Computed values

compound, space group, theory, computed least direct gap [eV], computed band gap with spin-orbit coupling [eV]
orthorhombic YAlN2, Pnma, HSE06 hybrid DFT, 1.94, 1.94